Computed values

Pt(IO3)4 (space group P-1) was studied in r2SCAN+rVV10, where its electrons per atom (filled shells, Pt 5d) equals 7.5, its band centre from the valence band top (filled shells, Pt 5d) equals -3.49 eV, its electrons per atom (filled shells, I 5p) equals 2.2, its band centre from the valence band top (filled shells, I 5p) equals -5.39 eV, its electrons per atom (filled shells, O 2p) equals 4.8 and its band centre from the valence band top (filled shells, O 2p) equals -2.88 eV.
LiAgPdCl6 (space group P4_2nm) was studied in r2SCAN meta-GGA, where its distance to the next valence band equals 0.00 eV.